{"compound": "a-SiO₂ (4.1 OH/nm²)", "system": "MoO2Cl2 adsorbed on a full inhibitor layer of acetic acid (bound by AcOH + OH* → C2H3O2* + H2O; 3.4 per nm²), lateral cell area: 1.45 nm²", "method": "transition-state theory on r²SCAN+rVV10", "remark": "not checked against measurements; one patch of a glass that a learned potential made; the slab has a lower form; with estimated vibrations", "activation energy of non-dissociative desorption at 400 °C (Arrhenius) [eV]": 0.79, "log10 of the prefactor of molecular desorption in s⁻¹ at 400 °C": 17.8, "log10 of the first-order rate constant for molecular desorption in s⁻¹ at 250 °C": 10.2, "log10 of the first-order rate constant for molecular desorption in s⁻¹ at 400 °C": 11.9, "log10 of the first-order rate constant for molecular desorption in s⁻¹ at 550 °C": 13.0}
{"compound": "a-Si₃N₄ surface bearing 4.3 NH₂ groups and 4.3 NH groups per nm²", "system": "bis(dimethylamino)dimethylsilane adsorbed, lateral cell area: 1.16 nm²", "method": "transition-state theory on HSE06-D3(BJ)//r²SCAN+rVV10", "remark": "not checked against measurements; one patch of a glass that a learned potential made; the slab has a lower form", "activation energy of non-dissociative desorption at 250 °C (Arrhenius) [eV]": 0.70, "log10 of the first-order rate constant for molecular desorption in s⁻¹ at 150 °C": 9.9, "log10 of the first-order rate constant for molecular desorption in s⁻¹ at 250 °C": 11.5, "log10 of the first-order rate constant for molecular desorption in s⁻¹ at 350 °C": 12.5}